formula & space group & system & theory & remark & result \\
\hline
Zn2Sn2SbP3 & C2 & - & Boltzmann equation in r²SCAN+rVV10 & - & share of the lattice thermal conductivity that is tunnelling between modes at 300 K by the Boltzmann equation in r2SCAN 0.32 %; ratio of the best direction's lattice thermal conductivity to the worst's at 300 K by the Boltzmann equation in r2SCAN 1.15; lattice thermal conductivity in its worst direction at 300 K by the Boltzmann equation in r2SCAN 17.34 W/(m K); mean width of the phonons, as a share of their frequency, at 300 K by the Boltzmann equation in r2SCAN 0.52 %; mean lattice thermal conductivity at 300 K by the Boltzmann equation in r2SCAN 18.29 W/(m K) \\
PrMoN2 & Pnma & - & r²SCAN & - & bulk modulus 146 GPa \\
Cs2Pt3Se4 & Fmmm & temperature: 300, mass of: Cs, mass: 300.0 & Boltzmann equation in r²SCAN, with Cs's mass set to 300 & - & share of the lattice thermal conductivity that is tunnelling between modes at 300 K by the Boltzmann equation in r2SCAN, with one element's mass changed 4.07 %; share of the heat-carrying phonons' scattering that is by four-phonon collisions at 300 K by the Boltzmann equation in r2SCAN, with one element's mass changed 16.1 %; free path beyond which half of the heat is carried at 300 K by the Boltzmann equation in r2SCAN, with one element's mass changed 12.0 nm; lattice thermal conductivity along a at 300 K by the Boltzmann equation in r2SCAN, with one element's mass changed 2.44 W/(m K); lattice thermal conductivity along b at 300 K by the Boltzmann equation in r2SCAN, with one element's mass changed 2.22 W/(m K); lattice thermal conductivity along c at 300 K by the Boltzmann equation in r2SCAN, with one element's mass changed 0.26 W/(m K) \\
CaMnSnO4 & Pmc21 & - & r²SCAN+U & - & bulk modulus 145 GPa \\
FeNi2B & Pnma & - & r²SCAN & - & density 8.02 g/cm³; energy above competing phases 37 meV/atom; cohesive energy 5.24 eV/atom; states at Fermi level 0.53 per eV per atom \\
NiMnFeO4 & Imma & - & time-dependent r²SCAN & - & main peak of electron energy loss by TDDFT 24.5 eV \\
La7Se8 & Fm-3m & - & r²SCAN+rVV10 & - & volume 29.8 Å³ per atom \\
SrNi3S3 & P63/m & - & r²SCAN+rVV10 & - & shear modulus 34 GPa; Young's modulus 89 GPa \\
Sr4Ga3Ge & Pmm2 & - & r²SCAN & - & volume 30.6 Å³ per atom \\
Sc2GeTe4 & I-42d & (310) surface & r²SCAN+rVV10 & - & surface energy 0.33 J/m² \\
Fe3GaSi2 & P-3m1 & j: 1.5, double counting: fixed, bands: r2scan, kelvin: 600, wavelength: 5000 & r²SCAN+DMFT at 600 K with J = 1.5 eV and a fixed double counting & - & paramagnet's gap in DMFT's optics 0.0 eV; reflectance at 5000 nm by DMFT 94 %; absorption coefficient at 5000 nm by DMFT 37.2 per μm; weight of the conductivity under 0.5 eV by DMFT, as a share of the bands' 75 %; solar absorptance of a metal's flat surface by DMFT 48.4 %; daylight transmittance of a metal's 10 nm film by DMFT 32 % \\
ottemannite Sn2S3 & Pnma & - & G₀W₀@r²SCAN & - & complexity factor of the electrons by G0W0 7.2; electron mass by G0W0, in the lightest direction 0.34 mₑ; electron mass by G0W0, in the heaviest direction 3.35 mₑ; assured complexity factor of the electrons by G0W0 5.7; assured density-of-states mass of the electrons by G0W0 1.52 mₑ \\
low-temperature tetragonal La2CoO4 & - & - & r²SCAN & - & magnetic moment 0.00 μB per atom \\
LiNi3O4 & C2/m & element: Ni & PBEsol+U+V (U and V by linear response) & - & largest moment of an atom by PBEsol+U+V 1.67 μB \\
La3GaSe6 & Cmc21 & - & HSE & - & volume 29.6 Å³ per atom \\
In2AlN3 & Cmc21 & - & r²SCAN, at 300 K with vibrations & - & volume at 300 K with vibrations by r2SCAN 13.70 Å³ per atom \\
RbZnI3 & Cmc21 & - & r²SCAN+rVV10 & - & volume 40.8 Å³ per atom \\
AgReF6 & R-3 & - & r²SCAN & - & bulk modulus 15 GPa \\
parsonsite (Pb2UO2(PO4)2) & - & - & DD-r²SCANH with spin-orbit coupling & - & calculated band gap 4.82 eV \\
RuSn & P213 & - & r²SCAN & - & volume 17.1 Å³ per atom \\
HfZr5Si4 & P4/m & (211) surface & r²SCAN & - & surface energy 2.00 J/m² \\
Y4Sb3 & I-43d & (100) face & r²SCAN+rVV10 & - & surface energy 1.06 J/m² \\
SrAg2GeS4 & I222 & - & r²SCAN, of the electrons alone, at long wavelengths & - & birefringence 0.244; refractive index 2.465 \\
ilmenite-type MgGeO3 & - & temperature: 300, grain: 20 & r²SCAN+rVV10 & - & lattice thermal conductivity along c at 300 K by the Boltzmann equation in r2SCAN 15.64 W/(m K) \\
Ca3Al3TaSi2O14 & P321 & - & HSE & - & volume 11.9 Å³ per atom \\
Bi2IrO6 & P42/mnm & (102) face & r²SCAN & perhaps lowered by a distortion & surface energy 0.60 J/m² \\
Sc2PdAl & Fm-3m & (311) surface & r²SCAN & perhaps lowered by a distortion & surface energy 1.46 J/m² \\
ZnInAlTe4 & P2/m & - & r²SCAN+rVV10 & - & formation energy -0.46 eV per atom \\
Ac3Cu2Si4 & C2/m & - & the bands' velocities (r²SCAN, with PBEsol's spin-orbit correction) & - & plasma energy in r2SCAN 2.69 eV \\
CsTlMnCl4 & P21/m & (10-1) face & r²SCAN+U+rVV10 & - & ionization energy 6.04 eV \\
Ti9SnO20 & C2/m & - & r²SCAN with independent particles and HSE06's gap & - & Abbe number 18.1; spread of the onset of absorption between polarisations 0.30 eV; electronic permittivity by independent particles 5.60; limiting solar efficiency of a film 500 nm thick 0.2 %; absorption coefficient at 589 nm 0.00 per μm \\
ZnAl2GeN4 & Pmn21 & temperature: 300, bands: hse06, carriers: electrons, doping: 19 & r²SCAN's bands fitted to HSE06's (with spin-orbit coupling) & - & band gap of the bands used, in HSE06 with spin-orbit coupling 4.44 eV \\